First-principles data

formula & space group & system & functional & remark & result \\
\hline
RuO4 adsorbed on Ru(10-15) & - & - & RPBE//rev-vdW-DF2 & the same calculation in rev-vdW-DF2 missed its lab check on binding energies & harmonic-oscillator adsorption free energy at 10 Pa, 200 °C -3.35 eV; harmonic-oscillator adsorption free energy at 10 Pa, 300 °C -3.08 eV; harmonic-oscillator adsorption free energy at 10 Pa, 400 °C -2.82 eV \\
amorphous SiO2 with 4.1 OH per nm² & - & etch step (*O)3Si(OH) + HF(g) → (*O)3SiF + H2O(g) (HF replacing OH), at a site where one Si atom starts bonded to O at 1.59, O at 1.61, O at 1.64, O at 1.65 Å, 1.45 nm² cell & HSE06-D3(BJ)//r2SCAN+rVV10 & r2SCAN+rVV10 missed its lab check on barriers; a lower path may exist; one patch of a glass that a learned potential made; one site of one small amorphous model; the surface is metastable, as it has a lower form & reaction barrier with respect to the adsorbed reactant 1.55 eV; TS energy relative to separated reactants 0.86 eV; reverse barrier height referenced to the adsorbed products 1.58 eV \\
a-InGaZnO (In:Ga:Zn = 1:3:2) & - & O atom (bonded to 3 Ga; 3.01 Å from the defect) at an O vacancy (charge +2; the missing O was bonded to 1 In and 2 Ga; nearest metals Ga at 2.3 Å, In at 2.3 Å, Ga at 2.8 Å, Ga at 3.2 Å and Ga at 3.2 Å) & HSE06 on r2SCAN geometries & such values missed their lab check; a learned potential made the glass & ¹⁷O quadrupolar coupling constant C_Q 5.80 MHz \\
reaction RhCl(CO)$_{2}$(g) + Si$_{2}$H$_{6}$(g) → Rh(SiH$_{3}$)(CO)$_{2}$(g) + SiH$_{3}$Cl(g) & - & - & ωB97X-D3(BJ) & - & Rh–Cl bond distance (reacting bond, first reactant) 2.24 Å; MBO(Rh–Cl) for the reacting bond in the first reactant 0.84; Rh partial charge in the first reactant (Hirshfeld scheme) 0.27 e; bond length r(Si–Si) for the reacting bond of reactant 2 2.33 Å; bond order (Mayer) of the second reactant's Si-Si bond involved in the reaction 0.95; partial atomic charge (Hirshfeld) on the reacting silicon of the second reactant 0.2 e \\
CHC(CF$_{3}$)O* → CC(CF$_{3}$)O* + H* on Rh(111) & - & - & r2SCAN+rVV10//rev-vdW-DF2 & not checked against measurements; the slab's lower magnetic state isn't used & reaction energy at infinite separation of the adsorbed species -0.11 eV \\
[Pd(OH)$_{2}$(H$_{2}$O)$_{4}$]2+ = [Pd(OH)$_{3}$(H$_{2}$O)$_{3}$]+ + H+ (aqueous) & - & - & PBE0-D3(BJ)/SMD//B3LYP-D4 with no outer waters and a literature proton hydration energy & the same calculation in ωB97M-V/SMD missed its lab check; the method's mean absolute error on like measurements is 4.1 log units & acid dissociation constant (pKa) at 25 °C -7.6 \\
reaction Ir(acac)(CO)2(g) + 3 HCOOH(g) → Ir(s) + 10 CO(g) + 13/2 H2(g) & - & acac: acetylacetonate & rev-vdW-DF2 & this method missed its lab check, putting depositions too far uphill & reaction energy without zero-point or thermal corrections 11.88 eV; ΔG$_{rxn}$ (200 °C, each gas at 1 bar) 1.67 eV; ΔG$_{rxn}$ (300 °C, each gas at 1 bar) -0.06 eV; ΔG$_{rxn}$ (400 °C, each gas at 1 bar) -1.81 eV \\
OH-terminated amorphous Al$_{2}$O$_{3}$ (7.2 OH nm⁻²) & - & iodoethane adsorbed, 1.11 nm² supercell & r2SCAN+rVV10 & one patch of a glass that a learned potential made; the slab has a lower form & shortest iodine–aluminum distance, from the molecule to the surface 3.13 Å; net molecular charge in the adsorbed state (Bader partitioning) 0.04 e \\
amorphous InGaZnO4 of low density (5.53 g/cm³) & - & O atom (bonded to 1 Ga and 3 Zn at 1.92 to 2.00 Å), defect-free, quenched sample 8 & r2SCAN with semicore states & such values missed their lab check; a learned potential made the glass & ¹⁷O quadrupolar coupling constant C_Q -1.44 MHz \\
3C-SiC & F-43m & Ba on C's site, charge +4, no free-carrier scattering, 1e20 defects/cm³ & HSE06 (partly with r2SCAN force constants) + T-matrix and Boltzmann transport & the same calculation in r2SCAN missed its lab check on dopants that give free carriers; the defect's scattering is probably a little low; from a small supercell, whose images affect the defect strongly & average inverse relaxation time for phonon-defect scattering at 2 THz (force-constant change ΔK only) 0.53 ns⁻¹; average inverse relaxation time for phonon-defect scattering at 3 THz (force-constant change ΔK only) 4.1 ns⁻¹; average inverse relaxation time for phonon-defect scattering at 4 THz (force-constant change ΔK only) 47 ns⁻¹; average inverse relaxation time for phonon-defect scattering at 6 THz (force-constant change ΔK only) 83 ns⁻¹; average inverse relaxation time for phonon-defect scattering at 8 THz (force-constant change ΔK only) 180 ns⁻¹; average inverse relaxation time for phonon-defect scattering at 12 THz (force-constant change ΔK only) 200 ns⁻¹ \\
amorphous In-Ga-Zn oxide (In:Ga:Zn = 2:2:1) & - & In atom (bonded to 5 O at 2.06 to 2.40 Å), defect-free, quenched sample 3 & HSE06 on r2SCAN geometries & such values missed their lab check, which had only other elements; a learned potential made the glass & ¹¹⁵In C_Q -315 MHz \\
the reaction SiH2I2* → SiHI2* + H* on Si-terminated PtSi(011) (axes b < a < c) & - & - & RPBE//rev-vdW-DF2 & the barrier may be too low, as DFT didn't follow the whole path; the reactant is unbound in this method, so this means little & forward barrier E$_{a}$,fwd, referenced to the adsorbed reactant 0.47 eV \\
gaseous Ta(CH3O)5 & - & 10 Pa in 100 Pa N$_{2}$ & ωB97M-V//PBE0-D3(BJ) & not checked against measurements & log10 f$_{monomer}$ at equilibrium, formula-unit basis, 100 °C -3.4; log10 f$_{monomer}$ at equilibrium, formula-unit basis, 200 °C -1.0; log10 f$_{monomer}$ at equilibrium, formula-unit basis, 300 °C 0.0; log10 f$_{monomer}$ at equilibrium, formula-unit basis, 400 °C 0.0 \\
anatase TiO$_{2}$ co-doped with 1 La and 1 Sb on Ti sites per 8 formula units & - & stress-free P1 structure, lowest-energy arrangement identified, parent anatase axes, a ≤ b & PBEsol on r2SCAN+rVV10 geometries & not checked against measurements & site-averaged aa component of the Ti Born effective charge tensor 5.85 e; mean Born charge of titanium in the b direction 5.80 e; average Born effective charge of Ti along the c axis 5.05 e; site-averaged aa component of the La Born effective charge tensor 4.19 e; mean Born charge of lanthanum in the b direction 4.13 e; average Born effective charge of La along the c axis 4.98 e \\
zinc blende gallium monophosphide & F-43m & P-site O & r2SCAN & - & Bader charge of the O atom in charge state +1 -1.27 e; Bader charge of the O atom in charge state 0 -1.28 e; Bader charge of the O atom in charge state -1 -1.29 e \\
gallium–xenon neutral-atom pair in isolation & - & lowest-lying state found, taken as positive with the positive pole at Xe & scalar-relativistic r2SCAN & - & net electric dipole at a pair distance of 0.7 Å 2.24 D; net electric dipole at a pair distance of 0.8 Å 1.12 D; net electric dipole at a pair distance of 0.9 Å 1.97 D; net electric dipole at a pair distance of 1 Å 2.91 D; net electric dipole at a pair distance of 1.1 Å 3.59 D; net electric dipole at a pair distance of 1.2 Å 4.04 D \\